Task: estimate the DFT (r2SCAN) result for the 197Au Mössbauer spectrum of AuC4Ti6 (space group Cmcm).
Answer: quadrupole splitting (Au) 2.81 mm/s, field gradient Vzz (Au) 24.9 ×10²¹ V/m² and field gradient's asymmetry (Au) 0.62